Relaxed structures from a DFT study of a Ga vacancy near the interface of Si3N4 on the polar faces of Al0.25Ga0.75N

They can include metastable forms and reference structures, such as a clean host or a free molecule. Learned potentials proposed many of the starting structures, and made any amorphous part.

A periodic cell (Al20Ga54H21N146Si50, charge -3), relaxed in r2SCAN:
291
Lattice="11.4786 0 0 -0.4415 11.4701 0 -0.3003 -0.2072 23.7841" pbc="T T T"
H 7.247 10.323 0.019
N 10.181 1.199 0.447
N 0.047 6.637 0.535
N 9.174 4.405 0.68
N 6.975 1.973 0.775
N 3.816 2.716 0.842
N 0.763 3.544 0.816
N 6.093 5.019 0.774
N 2.14 8.896 0.803
N 10.551 9.686 0.785
N 4.294 11.073 0.782
N 1.617 0.417 0.867
N 3.112 5.815 0.917
N 8.311 7.369 0.922
N 5.257 8.036 0.914
N 7.462 10.425 0.999
Ga 8.728 2.489 1.273
Al 9.255 10.968 1.307
Al 0.409 1.674 1.393
Ga 5.668 3.168 1.426
Ga 10.961 4.865 1.415
Ga 1.806 7.065 1.384
Ga 10.154 7.881 1.352
Al 0.843 10.2 1.446
Ga 6.513 0.275 1.452
Ga 2.584 4.11 1.458
Ga 7.841 5.571 1.458
Al 4.766 6.268 1.457
Ga 3.896 9.33 1.496
Ga 3.274 0.882 1.571
Ga 6.995 8.635 1.552
N 0.197 1.921 3.175
N 0.838 9.871 3.233
N 9.232 10.939 3.215
N 8.734 2.524 3.264
N 10.957 4.9 3.314
N 10.077 7.846 3.297
N 6.57 0.186 3.389
N 3.652 0.995 3.381
N 5.674 3.353 3.367
N 2.586 4.064 3.399
N 7.829 5.552 3.376
N 4.834 6.328 3.377
N 1.771 7.067 3.374
N 3.917 9.305 3.416
N 6.956 8.611 3.459
Ga 10.127 1.255 3.898
Ga 6.971 2.011 3.93
Ga 0.803 3.496 3.921
Ga 9.216 4.28 3.935
Al 3.054 5.81 3.933
Ga 10.611 9.691 3.888
Ga 3.892 2.729 3.965
Al 6.1 5.062 3.976
Ga -0.023 6.648 3.971
Ga 8.343 7.343 3.973
Al 5.222 8.082 4.01
Al 2.13 8.86 3.956
Ga 7.491 10.435 3.964
Ga 4.334 11.149 4.011
N 10.084 1.234 5.874
N 6.985 1.962 5.916
N 3.915 2.78 5.926
N 0.784 3.575 5.901
N 9.262 4.305 5.903
N 6.122 5.055 5.869
N 3.015 5.841 5.866
N -0.021 6.577 5.943
N 8.343 7.363 5.92
N 5.204 8.13 5.899
N 2.189 8.836 5.883
N 10.535 9.656 5.863
N 7.445 10.454 5.93
N 4.403 11.115 5.985
Al 6.567 0.209 6.522
N 1.713 0.469 6.509
Ga 3.525 0.983 6.494
Ga 0.356 1.783 6.488
Ga 8.764 2.502 6.5
Ga 5.677 3.271 6.53
Ga 2.573 4.046 6.514
Al 10.994 4.819 6.506
Ga 7.889 5.563 6.492
Ga 4.785 6.325 6.517
Al 1.734 7.098 6.484
Ga 10.123 7.889 6.519
Ga 6.989 8.648 6.498
Al 3.899 9.369 6.512
Ga 0.838 10.103 6.48
Ga 9.237 10.926 6.529
N 6.561 0.215 8.439
N 10.996 4.813 8.417
N 7.837 5.562 8.438
N 1.739 7.094 8.387
N 3.929 9.332 8.418
Al 1.72 0.476 8.529
N 3.523 1.036 8.544
N 0.355 1.78 8.53
N 8.753 2.512 8.457
N 5.646 3.304 8.502
N 2.619 4.008 8.494
N 4.837 6.324 8.487
N 10.105 7.918 8.476
N 6.953 8.629 8.453
N 0.837 10.112 8.533
N 9.232 10.924 8.496
Ga 9.21 4.316 9.018
Al 6.12 5.045 9.048
Ga -0.034 6.618 9.018
Ga 8.325 7.366 9.009
Al 5.228 8.1 9.028
Ga 10.091 1.249 9.116
Ga 6.984 2.004 9.086
Al 3.919 2.771 9.106
Ga 0.842 3.531 9.137
Ga 3.027 5.815 9.085
Ga 2.159 8.86 9.126
Ga 7.452 10.412 9.07
Ga 4.328 11.139 9.053
Ga 10.575 9.7 9.198
N 6.138 5.016 10.945
N 8.351 7.387 10.928
N 5.217 8.098 10.923
N 3.919 2.784 11.025
N 9.199 4.317 10.953
N 2.971 5.847 11.043
N -0.012 6.652 10.954
N 7.446 10.409 11.038
N 4.277 11.049 11.011
N 10.068 1.299 11.066
N 7.042 1.981 11.071
N 0.823 3.513 11.143
N 2.191 8.807 11.104
N 10.56 9.758 11.226
N 1.693 0.472 11.286
Ga 10.972 4.874 11.522
Ga 6.483 0.158 11.585
Ga 3.469 0.97 11.578
Al 8.79 2.58 11.58
Ga 5.691 3.248 11.65
Ga 7.87 5.627 11.576
Ga 4.788 6.282 11.552
Ga 10.106 7.912 11.603
Ga 6.991 8.603 11.563
Al 3.933 9.273 11.618
Al 0.36 1.715 11.671
Al 1.675 7.077 11.68
Ga 2.6 4.066 11.785
Ga 9.14 11.03 11.754
Ga 0.955 10.147 11.866
H 0.098 1.646 13.253
N 6.089 -0.092 13.401
H 4.053 1.245 13.378
N 8.917 2.955 13.389
N 10.786 5.201 13.456
N 8.072 5.777 13.499
N 4.994 6.122 13.456
N 9.992 7.817 13.502
N 6.978 8.28 13.454
N 1.396 7.136 13.559
N 4.054 8.689 13.572
N 5.586 3.193 13.702
N 2.947 4.272 13.663
N 9.001 0.002 13.812
N 1.576 9.808 13.848
H -0.024 4.533 13.87
Si 9.138 4.567 13.933
H 6.55 3.409 13.968
Si 8.393 7.418 14.006
Si 5.485 7.623 14.045
H 4.259 9.627 13.956
Si -0.216 6.838 14.117
Si 4.56 4.655 14.198
Si 5.434 1.274 14.316
H 0.414 2.663 14.276
Si 2.38 8.333 14.329
H 9.302 10.981 14.356
Si 6.929 11.193 14.489
Si 8.784 1.724 14.56
N 0.54 3.383 15.012
N 7.186 1.384 15.089
Si 2.164 3.888 15.12
Si 0.888 10.592 15.121
N 1.502 0.799 15.369
N 10.66 10.635 15.541
N 9.191 4.327 15.604
N 3.356 2.717 15.703
N 8.46 7.859 15.718
N 4.612 0.41 15.765
N 10.059 1.834 15.767
N 5.683 7.65 15.76
N 6.577 10.175 15.796
N 4.7 4.823 15.937
N -0.388 6.789 15.873
Si 10.599 3.45 16.024
N 2.799 8.034 16.022
Si -0.13 0.804 16.123
Si 3.002 1.157 16.144
H 9.048 5.125 16.207
N 1.944 5.243 16.253
Si 7.028 8.59 16.298
Si 4.53 3.326 16.821
Si 9.801 7.585 16.753
Si 4.366 7.918 16.758
N 1.279 10.028 16.771
Si 5.248 10.856 16.774
H 6.38 2.015 16.875
Si 0.492 5.742 17.007
Si 3.443 5.381 17.052
Si -0.374 10.204 17.164
N 4.24 9.559 17.401
N 11.057 4.203 17.465
Si 2.502 9.157 17.461
N 5.683 2.339 17.556
H 6.809 6.042 17.686
N 2.572 1.346 17.789
N 10.295 8.915 17.799
N -0.166 0.322 17.858
N 9.391 6.433 17.943
N 6.842 0.115 18.03
N 3.492 3.989 18.044
N 4.058 6.685 17.953
N 7.078 8.761 18.012
H 2.018 0.613 18.204
N 0.599 6.74 18.442
H 8.729 2.135 18.504
Si 7.92 5.989 18.649
Si 7.358 10.357 18.738
Si 2.664 2.725 18.792
Si 10.048 3.882 18.906
Si 5.901 1.275 19.002
N 9.627 2.203 18.976
N 8.343 4.425 19.192
Si 10.561 6.508 19.23
N 2.097 8.84 19.194
Si 10.35 0.686 19.287
N 8.967 10.668 19.359
Si 10.098 9.293 19.503
Si 6.492 8.123 19.581
Si 4.27 6.269 19.68
N 4.964 -0.065 19.801
N 1.287 3.024 19.81
Si 1.597 7.26 19.801
N 10.918 4.971 19.924
N 3.809 2.295 19.97
N 5.415 4.894 20.011
N 2.559 5.853 20.122
N 7.491 6.856 20.1
N 4.885 7.915 20.127
N 6.392 2.475 20.216
N 9.89 7.767 20.171
N 6.626 9.752 20.173
Si 7.103 4.042 20.301
N 2.132 0.316 20.36
N -0.038 9.889 20.449
Si 1.711 10.061 20.441
Si 1.112 4.645 20.47
Si 4.886 3.363 20.619
Si 3.766 0.737 20.658
Si 4.768 9.743 20.665
Si 1.117 1.593 20.912
N 10.977 0.933 20.992
H -0.395 10.706 20.964
Si 8.689 7.365 21.33
N 0.699 7.363 21.405
H 0.164 8.231 21.373
N 3.128 9.879 21.525
Si 7.245 10.097 21.778
N 8.351 0.284 21.999
N 7.345 4.314 22.032
N 0.766 4.831 22.169
N 9.543 6.025 22.21
N 8.19 8.744 22.157
N 4.07 0.939 22.325
N 4.505 3.634 22.269
N 5.514 10.151 22.254
H 7.558 0.814 22.385
Si 9.794 1.254 22.403
N 1.669 2.307 22.375
N 10.106 3.038 22.363
H 5.469 6.117 22.388
Si -0.163 6.243 22.522
Si 8.957 4.396 22.7
Si 5.759 4.733 22.818
Si 4.035 10.831 22.84
Si 3.413 2.396 22.925
Si 0.373 3.352 22.9
H 10.195 9.456 23.547
H 1.939 8.66 23.57
H 7.949 7.312 23.697
H 4.986 7.884 23.678

A periodic cell (Al20Ga54H21N146Si50, charge +3), relaxed in r2SCAN:
291
Lattice="11.4786 0 0 -0.4415 11.4701 0 -0.3003 -0.2072 23.7841" pbc="T T T"
H 7.271 10.325 0.005
N 10.216 1.169 0.276
Al 0.574 1.629 0.544
N 0.034 6.629 0.537
N 9.165 4.411 0.662
N 7 1.983 0.821
N 0.706 3.536 0.796
N 6.076 5.022 0.772
N 2.143 8.883 0.815
N 10.573 9.665 0.777
N 4.269 11.104 0.835
N 3.795 2.67 0.9
N 8.298 7.363 0.905
N 5.245 8.049 0.902
N 3.104 5.797 0.951
N 7.478 10.438 0.989
N 1.633 0.357 1.059
Ga 8.773 2.501 1.143
Al 9.283 10.967 1.212
Ga 10.134 7.858 1.309
Ga 6.53 0.269 1.397
Ga 5.69 3.195 1.378
Ga 2.549 4.101 1.41
Ga 10.933 4.885 1.368
Ga 7.826 5.569 1.428
Al 4.77 6.274 1.432
Ga 1.791 7.05 1.351
Ga 6.995 8.636 1.505
Ga 3.898 9.321 1.495
Al 0.832 10.116 1.479
Ga 3.306 0.868 1.564
N 8.86 2.508 3.199
N 9.254 10.928 3.166
N 10.978 4.848 3.294
N 10.082 7.828 3.275
N 0.857 9.888 3.283
N 6.498 0.202 3.365
N 5.675 3.307 3.35
N 2.619 4.051 3.379
N 7.848 5.521 3.355
N 4.863 6.324 3.36
N 1.772 7.059 3.368
N 6.963 8.602 3.424
N 3.913 9.308 3.429
N 3.34 0.93 3.634
Ga 6.997 2 3.912
Ga 9.221 4.286 3.95
Al 3.105 5.852 3.906
Ga 10.616 9.648 3.89
Ga 7.44 10.397 3.942
Ga 9.854 1.124 3.991
Al 6.122 5.059 3.969
Ga -0.019 6.676 3.971
Ga 8.342 7.329 3.959
Al 5.244 8.069 4.008
Al 2.141 8.832 3.97
Ga 3.956 2.834 4.05
Ga 0.912 3.862 4.07
Ga 4.365 11.072 4.101
N 2.065 0.938 4.255
N 2.001 0.78 5.525
N 10.166 1.213 5.848
N 6.158 5.046 5.848
N 3.051 5.825 5.836
N 7.054 1.95 5.88
N 0.822 3.578 5.923
N 9.295 4.297 5.888
N 0.005 6.561 5.926
N 8.365 7.357 5.896
N 5.234 8.119 5.886
N 2.223 8.829 5.893
N 10.575 9.652 5.861
N 7.489 10.449 5.892
N 3.986 2.788 5.955
N 4.466 11.094 6.019
Al 6.639 0.201 6.55
Ga 0.422 1.773 6.494
Ga 8.804 2.519 6.528
Al 10.995 4.829 6.549
Ga 7.91 5.564 6.506
Ga 4.828 6.315 6.532
Al 1.771 7.051 6.496
Ga 10.122 7.847 6.535
Ga 7.014 8.636 6.513
Ga 3.673 0.988 6.6
Ga 5.768 3.282 6.561
Ga 2.653 4.065 6.582
Al 3.953 9.339 6.556
Ga 0.82 9.87 6.614
Ga 9.258 10.884 6.564
N 6.587 0.213 8.436
N 0.479 1.678 8.433
N 8.809 2.493 8.444
N 11.03 4.784 8.418
N 7.866 5.548 8.429
N 1.763 7.086 8.375
N 6.983 8.624 8.445
N 3.963 9.316 8.425
N 3.472 0.993 8.504
N 5.684 3.276 8.496
N 2.654 4 8.501
N 4.866 6.305 8.478
N 10.145 7.909 8.465
N 0.889 10.185 8.488
N 9.251 10.91 8.487
Ga 9.235 4.31 9.047
Ga -0.003 6.599 9.048
Ga 8.348 7.356 9.032
Ga 10.135 1.226 9.108
Ga 7.028 1.989 9.12
Al 3.95 2.756 9.13
Ga 0.879 3.509 9.14
Al 6.148 5.028 9.075
Ga 3.062 5.815 9.121
Al 5.265 8.078 9.052
Ga 2.212 8.833 9.143
Ga 7.463 10.4 9.113
Ga 4.365 11.114 9.091
Al 1.765 0.448 9.152
Ga 10.579 9.686 9.222
N 8.366 7.379 10.927
N 5.233 8.079 10.925
N 10.104 1.29 11.037
N 3.935 2.754 11.01
N 9.22 4.307 10.952
N 6.153 4.992 10.955
N 2.988 5.834 11.049
N 0.005 6.634 10.955
N 4.289 11.043 11.01
N 1.707 0.442 11.051
N 7.07 1.975 11.072
N 0.842 3.478 11.117
N 2.201 8.799 11.082
N 7.455 10.408 11.056
N 10.583 9.749 11.207
Ga 10.99 4.857 11.544
Ga 6.488 0.166 11.616
Al 8.817 2.574 11.588
Ga 7.883 5.617 11.597
Ga 4.809 6.263 11.58
Ga 10.117 7.893 11.622
Ga 7.003 8.59 11.583
Al 3.953 9.261 11.63
Ga 3.489 0.957 11.722
Al 0.384 1.69 11.658
Ga 5.699 3.223 11.664
Al 1.688 7.061 11.698
Ga 2.628 4.045 11.8
Ga 9.15 11.026 11.784
Ga 0.967 10.113 11.883
H 0.265 1.469 13.227
H 3.636 1.094 13.288
N 6.092 0.02 13.437
N 8.955 2.941 13.384
N 10.8 5.196 13.457
N 8.081 5.768 13.501
N 5.014 6.102 13.468
N 9.992 7.819 13.504
N 6.977 8.279 13.458
N 1.393 7.152 13.556
N 4.059 8.691 13.562
N 5.58 3.139 13.746
N 2.951 4.274 13.667
N 9.024 -0.007 13.799
N 1.579 9.835 13.805
H -0.013 4.531 13.89
Si 9.152 4.562 13.942
H 6.548 3.399 13.972
Si 8.392 7.415 14.017
H 4.262 9.623 13.964
Si -0.214 6.839 14.127
Si 5.486 7.615 14.057
Si 4.552 4.656 14.234
H 0.445 2.644 14.309
Si 2.381 8.343 14.324
H 9.326 10.972 14.361
Si 5.628 1.351 14.484
Si 6.96 11.178 14.498
Si 8.843 1.722 14.57
N 0.545 3.389 15.008
Si 2.164 3.901 15.131
Si 0.891 10.607 15.098
N 7.273 1.383 15.166
N 1.522 0.807 15.377
N 10.661 10.648 15.506
N 9.193 4.312 15.607
N 3.36 2.745 15.725
N 8.445 7.856 15.718
N 4.653 0.477 15.78
N 10.094 1.834 15.766
N 5.671 7.654 15.766
N 6.578 10.178 15.803
N -0.402 6.784 15.874
Si 10.609 3.454 16.034
N 4.695 4.841 15.966
N 2.793 8.047 16.012
Si -0.105 0.804 16.121
Si 3.012 1.183 16.153
H 9.018 5.102 16.214
N 1.932 5.256 16.255
Si 7.017 8.585 16.306
Si 9.783 7.575 16.748
N 1.263 10.019 16.738
Si 4.354 7.931 16.759
Si 5.246 10.865 16.784
Si 4.519 3.352 16.863
H 6.406 2.077 16.969
Si 0.48 5.75 17.011
Si 3.421 5.398 17.067
Si -0.391 10.188 17.127
Si 2.487 9.173 17.45
N 4.221 9.58 17.396
N 11.056 4.207 17.48
N 5.674 2.379 17.618
H 6.759 6.05 17.711
N -0.17 0.306 17.841
N 2.57 1.353 17.805
N 10.275 8.911 17.78
N 9.359 6.429 17.943
N 6.805 0.121 18.048
N 4.03 6.706 17.967
N 7.039 8.757 18.021
N 3.466 4.009 18.079
H 1.992 0.62 18.189
H 8.715 2.153 18.391
N 0.568 6.748 18.451
Si 7.886 6.005 18.657
Si 7.318 10.352 18.737
Si 2.641 2.733 18.808
N 9.577 2.207 18.93
Si 10.009 3.893 18.897
Si 5.878 1.272 19.031
Si 10.292 0.68 19.205
N 8.304 4.438 19.212
Si 10.524 6.515 19.224
N 2.07 8.865 19.192
N 8.926 10.664 19.326
Si 10.064 9.299 19.471
Si 6.441 8.124 19.579
Si 4.224 6.284 19.688
N 4.927 -0.058 19.844
Si 1.565 7.288 19.787
N 1.278 3.034 19.876
N 10.883 4.978 19.935
N 3.75 2.306 20.026
N 5.366 4.902 20.072
N 2.516 5.871 20.13
N 7.45 6.872 20.118
N 9.857 7.78 20.164
N 4.837 7.923 20.152
N 6.568 9.756 20.178
N 6.351 2.475 20.274
Si 7.05 4.058 20.295
N 2.075 0.324 20.385
Si 1.092 4.684 20.435
N -0.086 9.895 20.444
Si 1.656 10.066 20.437
Si 4.843 3.361 20.646
Si 3.709 0.738 20.667
Si 4.718 9.733 20.671
N 10.894 0.95 20.928
Si 1.033 1.586 20.89
H -0.458 10.702 20.953
Si 8.649 7.414 21.315
N 0.667 7.403 21.415
H 0.119 8.265 21.363
N 3.071 9.88 21.552
Si 7.19 10.113 21.76
N 8.248 0.334 21.901
H 7.416 0.929 21.961
N 7.287 4.351 22.044
Si 9.688 1.289 22.217
N 0.766 4.874 22.16
N 9.51 6.069 22.225
N 8.168 8.791 22.181
N 10.024 3.085 22.309
N 4.447 3.63 22.32
N 5.466 10.148 22.291
N 3.981 0.925 22.364
H 5.371 6.157 22.426
N 1.441 2.179 22.507
Si -0.192 6.281 22.481
Si 8.9 4.455 22.658
Si 0.255 3.439 22.824
Si 5.71 4.77 22.794
Si 3.979 10.814 22.834
Si 3.4 2.385 22.954
H 10.246 9.42 23.536
H 1.927 8.661 23.577
H 7.943 7.305 23.676
H 4.96 7.908 23.664

A periodic cell (Al20Ga54H21N146Si50, charge +4, net moment 1 μB), relaxed in r2SCAN:
291
Lattice="11.4786 0 0 -0.4415 11.4701 0 -0.3003 -0.2072 23.7841" pbc="T T T"
H 7.258 10.305 0.026
N 10.142 1.204 0.431
N 0.017 6.633 0.532
N 9.143 4.41 0.675
N 6.95 1.979 0.774
N 0.703 3.52 0.841
N 6.057 5.008 0.78
N 2.118 8.883 0.781
N 10.518 9.671 0.761
N 4.234 11.095 0.819
N 3.781 2.655 0.888
N 8.271 7.364 0.918
N 5.221 8.03 0.912
N 3.077 5.77 0.96
N 7.441 10.426 1.012
N 1.535 0.419 1.103
Ga 8.692 2.511 1.231
Al 0.307 1.7 1.253
Ga 10.105 7.859 1.323
Al 9.231 10.973 1.285
Ga 6.506 0.278 1.409
Ga 5.652 3.175 1.405
Ga 10.91 4.886 1.397
Ga 7.801 5.569 1.445
Ga 1.776 7.036 1.356
Al 0.792 10.129 1.36
Ga 3.262 0.863 1.537
Ga 2.543 4.072 1.467
Al 4.74 6.253 1.454
Ga 6.963 8.631 1.544
Ga 3.881 9.313 1.486
N 8.776 2.528 3.232
N 0.824 9.786 3.202
N 9.279 11.011 3.201
N 10.942 4.859 3.301
N 10.085 7.844 3.278
N 6.507 0.215 3.361
N 5.624 3.29 3.368
N 2.509 3.978 3.414
N 7.802 5.548 3.363
N 4.807 6.305 3.374
N 1.741 7.068 3.353
N 3.911 9.303 3.416
N 6.955 8.633 3.45
N 3.325 0.872 3.639
Ga 10.246 1.358 3.842
Ga 7.007 2.01 3.933
Ga 0.698 3.429 3.918
Ga 9.181 4.3 3.936
Al 3.024 5.787 3.918
Ga 10.535 9.669 3.897
Al 6.08 5.047 3.975
Ga -0.038 6.616 3.975
Ga 8.326 7.344 3.968
Al 5.236 8.051 4.012
Al 2.181 8.789 3.989
Ga 7.492 10.462 3.95
Ga 3.892 2.807 4.067
Ga 4.425 11.048 4.095
N 2.163 0.431 4.261
N 2.074 0.421 5.545
N 10.156 1.231 5.827
N 3.016 5.829 5.843
N 10.574 9.671 5.844
N 7.022 1.956 5.899
N 0.801 3.541 5.894
N 9.274 4.306 5.885
N 6.136 5.049 5.856
N -0.007 6.569 5.925
N 8.363 7.368 5.901
N 5.22 8.118 5.889
N 2.208 8.842 5.884
N 7.477 10.459 5.898
N 3.95 2.788 5.972
N 4.462 11.097 6.01
Al 6.631 0.208 6.548
Ga 8.784 2.513 6.491
Ga 2.591 4.062 6.547
Al 10.992 4.828 6.506
Ga 7.899 5.571 6.496
Ga 4.797 6.313 6.521
Al 1.745 7.076 6.492
Ga 10.132 7.877 6.518
Ga 7.007 8.645 6.497
Al 3.939 9.341 6.547
Ga 0.851 10.063 6.502
Ga 9.252 10.925 6.518
Ga 3.658 0.999 6.597
Ga 0.273 1.873 6.608
Ga 5.738 3.286 6.558
N 6.576 0.215 8.439
N 8.798 2.498 8.431
N 11.022 4.788 8.4
N 7.855 5.556 8.428
N 1.752 7.095 8.377
N 6.972 8.628 8.438
N 3.953 9.323 8.42
N 0.886 10.215 8.446
N 3.464 1 8.51
N 0.46 1.694 8.496
N 5.67 3.284 8.503
N 2.636 4.007 8.495
N 4.85 6.311 8.479
N 10.138 7.92 8.454
N 9.245 10.92 8.465
Ga 9.225 4.313 9.021
Ga -0.017 6.606 9.022
Ga 8.343 7.365 9.009
Al 5.255 8.084 9.034
Ga 10.103 1.224 9.114
Ga 7.021 1.996 9.097
Al 3.935 2.763 9.108
Ga 0.869 3.535 9.141
Al 6.138 5.037 9.058
Ga 3.048 5.821 9.098
Ga 2.184 8.857 9.101
Ga 7.464 10.401 9.084
Ga 4.357 11.12 9.076
Al 1.761 0.45 9.153
Ga 10.588 9.7 9.166
N 9.214 4.31 10.941
N -0.002 6.64 10.942
N 8.362 7.385 10.916
N 5.228 8.081 10.919
N 10.097 1.296 11.045
N 3.929 2.756 11.008
N 6.148 5.002 10.952
N 7.457 10.409 11.04
N 4.286 11.046 11.005
N 1.707 0.451 11.065
N 7.066 1.978 11.064
N 0.838 3.491 11.129
N 2.985 5.832 11.056
N 2.192 8.804 11.064
N 10.584 9.755 11.18
Ga 10.976 4.87 11.523
Ga 6.492 0.163 11.586
Al 8.811 2.579 11.577
Ga 5.703 3.228 11.621
Ga 7.886 5.625 11.572
Ga 4.809 6.272 11.557
Ga 10.112 7.906 11.591
Ga 7.002 8.597 11.561
Al 3.943 9.264 11.601
Ga 3.494 0.951 11.71
Al 0.377 1.699 11.653
Ga 2.63 4.038 11.738
Al 1.679 7.07 11.669
Ga 9.154 11.021 11.751
Ga 0.957 10.113 11.852
H 0.265 1.52 13.232
H 3.687 1.114 13.284
N 6.113 0.009 13.417
N 8.948 2.947 13.382
N 10.783 5.208 13.445
N 8.065 5.776 13.494
N 4.993 6.112 13.469
N 9.992 7.827 13.488
N 6.976 8.288 13.451
N 1.408 7.123 13.552
N 4.055 8.693 13.555
N 3.001 4.25 13.697
N 9.04 -0.006 13.791
N 5.599 3.141 13.754
N 1.562 9.814 13.802
H 6.583 3.38 13.941
H -0.032 4.541 13.864
Si 9.138 4.569 13.929
H 4.254 9.631 13.944
Si 8.393 7.421 14.003
Si 5.486 7.637 14.05
Si -0.223 6.844 14.107
H 0.447 2.676 14.293
Si 4.638 4.657 14.255
Si 2.384 8.339 14.315
H 9.341 10.971 14.345
Si 5.658 1.34 14.446
Si 6.979 11.171 14.477
Si 8.854 1.717 14.555
N 0.536 3.418 15.004
Si 0.887 10.603 15.09
N 7.285 1.376 15.152
Si 2.128 3.95 15.172
N 1.527 0.809 15.357
N 10.663 10.659 15.52
N 9.182 4.328 15.601
N 3.325 2.798 15.719
N 8.456 7.859 15.716
N 4.661 0.511 15.751
N 10.099 1.847 15.766
N 5.683 7.66 15.762
N 6.585 10.185 15.791
N -0.397 6.797 15.863
Si 10.593 3.471 16.03
N 4.736 4.852 15.976
N 2.803 8.048 16.01
Si -0.101 0.816 16.123
Si 3.024 1.187 16.107
H 9.012 5.128 16.193
N 1.949 5.294 16.256
Si 7.029 8.598 16.297
Si 9.796 7.59 16.744
N 1.271 10.027 16.733
Si 4.367 7.949 16.752
Si 5.263 10.886 16.767
Si 4.556 3.372 16.866
H 6.427 2.083 16.952
Si 0.477 5.766 16.996
Si 3.446 5.423 17.068
Si -0.376 10.206 17.135
Si 2.501 9.185 17.436
N 4.232 9.602 17.374
N 11.061 4.225 17.47
N 5.688 2.378 17.598
H 6.788 6.067 17.72
N 2.59 1.375 17.76
N 10.288 8.925 17.791
N -0.145 0.32 17.858
N 6.819 0.138 18.037
N 9.394 6.461 17.97
N 4.049 6.723 17.97
N 7.072 8.784 18.014
H 1.946 0.67 18.098
N 3.476 4.015 18.051
N 0.59 6.753 18.431
H 8.739 2.144 18.456
Si 7.922 5.991 18.651
Si 7.339 10.384 18.736
Si 2.66 2.734 18.794
Si 10.047 3.886 18.907
Si 5.879 1.279 19.031
N 9.621 2.213 18.96
N 8.34 4.437 19.215
Si 10.579 6.486 19.231
N 2.091 8.864 19.179
Si 10.345 0.699 19.258
N 8.953 10.688 19.346
Si 10.081 9.341 19.461
Si 6.486 8.164 19.567
Si 4.268 6.286 19.693
Si 1.599 7.278 19.747
N 4.949 -0.074 19.831
N 1.298 3.031 19.837
N 10.921 4.969 19.944
N 3.814 2.295 19.963
N 5.407 4.907 20.041
N 2.546 5.881 20.143
N 7.542 6.928 20.099
N 4.895 7.922 20.147
N 9.865 7.776 20.18
N 6.615 9.778 20.185
N 6.38 2.47 20.254
Si 7.092 4.03 20.304
N 2.109 0.32 20.352
Si 1.698 10.067 20.427
Si 1.122 4.655 20.48
N -0.066 9.872 20.46
Si 4.874 3.365 20.64
Si 3.742 0.742 20.653
Si 4.752 9.743 20.677
Si 1.097 1.594 20.909
N 10.956 0.937 20.983
H -0.436 10.674 20.993
N 0.566 7.353 21.332
Si 8.658 7.385 21.396
H 0.144 8.281 21.378
N 3.093 9.859 21.546
Si 7.221 10.121 21.785
N 8.32 0.307 21.989
N 7.309 4.332 22.04
N 0.754 4.839 22.193
N 9.507 6.034 22.226
N 8.189 8.78 22.198
N 4.016 0.928 22.339
H 7.513 0.864 22.299
Si 9.76 1.273 22.333
N 4.462 3.628 22.297
N 5.489 10.152 22.287
N 1.616 2.274 22.419
N 10.073 3.05 22.359
H 5.417 6.133 22.415
Si -0.214 6.228 22.513
Si 8.913 4.402 22.693
Si 5.721 4.743 22.813
Si 3.997 10.825 22.835
Si 3.38 2.386 22.933
Si 0.329 3.356 22.89
H 1.946 8.637 23.549
H 10.11 9.419 23.525
H 7.897 7.309 23.694
H 4.955 7.874 23.675
